Computed values

Σ13 (320)[001] symmetric tilt grain boundary in diamond-cubic Ge by r2SCAN meta-GGA -> minimum Ge-Ge distance 2.40 Å